Calculated properties

a-InGaZnO (In:Ga:Zn = 5:1:3), O atom (neighbours In at 2.15 Å (which has 5 O), In at 2.18 Å (5 O), Zn at 2.21 Å (5 O), In at 2.32 Å (5 O), In at 2.58 Å (6 O); 2.78 Å from the defect) at an O vacancy (charge +1; the missing O was bonded to 2 In and 2 Zn; nearest metals Zn at 1.7 Å, In at 2.1 Å, In at 2.2 Å, Zn at 2.9 Å and Zn at 3.4 Å); HSE06 on r2SCAN geometries (remark: a learned potential made the glass; the structure isn't a minimum in HSE06; it may ionize in a larger cell; this form is never the stable one in HSE06); s-orbital spin population in the atom's PAW sphere: 0.006 electrons; p contribution to the atom's net spin in its projector augmented-wave (PAW) sphere: 0.051 electrons
amorphous InGaZnO4 (cooled at 270 K/ps), O atom (neighbours Ga at 1.86 Å (which has 4 O), In at 2.13 Å (4 O), In at 2.14 Å (5 O); 2.62 Å from the defect) at an O vacancy (charge +1; the missing O was bonded to 2 In, 1 Ga and 1 Zn; nearest metals Ga at 1.9 Å, Zn at 2.0 Å, In at 2.2 Å, In at 2.3 Å and In at 3.7 Å); LAK on r2SCAN geometries (remark: a learned potential made the glass; it may ionize in a larger cell; this form is never the stable one in HSE06); s-orbital spin population in the atom's PAW sphere: 0.013 electrons; p contribution to the atom's net spin in its projector augmented-wave (PAW) sphere: 0.028 electrons
a-InGaZnO (In:Ga:Zn = 1:1:2), H atom (neighbours Zn at 1.64 Å (which has 3 O), Zn at 1.84 Å (4 O); nearest O at 2.31 and 2.56 Å) at an O vacancy holding one H (charge 0; as H on metal; the missing O was bonded to 1 In, 1 Ga and 2 Zn; nearest metals In at 2.0 Å, In at 2.0 Å, Zn at 2.1 Å, Ga at 2.6 Å and Zn at 3.3 Å); LAK on r2SCAN geometries (remark: a learned potential made the glass; it may ionize in a larger cell; this form is never the stable one in HSE06); s-orbital spin population in the atom's PAW sphere: 0.003 electrons
amorphous In-Ga-Zn oxide (In:Ga:Zn = 1:3:6), Ga atom (neighbours O at 1.79, 1.86 and 1.86 Å; nearest metal Zn at 2.55 Å; 1.63 Å from the defect) with the most spin in its sphere at an O vacancy (charge +1; the missing O was bonded to 1 Ga and 2 Zn; nearest metals Ga at 1.6 Å, Zn at 1.7 Å, Zn at 2.6 Å, Ga at 3.0 Å and Zn at 3.7 Å); r²SCAN (remark: a learned potential made the glass; this form is never the stable one in HSE06); s-orbital spin population in the atom's PAW sphere: 0.049 electrons; p contribution to the atom's net spin in its projector augmented-wave (PAW) sphere: 0.094 electrons; on-site d spin population (PAW sphere): 0.016 electrons